Simulation summary

[r²SCAN] Co5Pt4 (I4/mmm): calculated energy band gap = 0.00 eV
[sX-LDA] LaPdAs (P-6m2): calculated energy band gap = 0.00 eV